Computed values

Formula; Symmetry; System; Theory; Remark; Computed bandgap [eV]; measured
InB5N3P3; Cm; -; MS-B86bl; -; 0.0; -
Al4CuCo; C2/m; -; HSE06; -; 0.0; -
Al2Ag2TaGe; I4/mmm; -; HISS+SOC; -; 0.0; -
SrBa2Li3AsSb2; Amm2; -; SCAN; -; 1.2; -
SiSn; F-43m; -; B3LYP; -; 1.5; -
MoZr4HfSi4; P4/m; -; LDA; -; 0.0; -
L10 PtCo; P4/mmm; -; OFR2; not the ground state; 0.0; PtCo (phase not stated): band gap 0 eV (metallic, no gap)
CuNi6Mn; P4/mmm; -; HSE12; -; 0.0; -
InB6As3Sb4; R3m; -; r2SCAN; -; 0.0; -
scheelite-type barium tungsten oxide; I41/a; -; HSE06@PBE; -; 6.5; -
C11H6ClO3P; P-1; -; HSE06+D3(BJ); -; 3.4; -
C16H4Cl4N4; P-1; at 1 GPa; HSE06+D3; -; 2.3; -
SbSe2; C2/m; (001) plane strained biaxially by +2%; DD-RSH-CAM; -; 1.0; -
CoIn2TiO6; R3; -; HSE12s; -; 3.6; -
LaCaNaBr6; P3; -; WC; -; 3.5; -
PdHfSb; P-62m; +1% (0001) biaxial strain, out-of-plane dimension fixed; HSE06; -; 0.0; -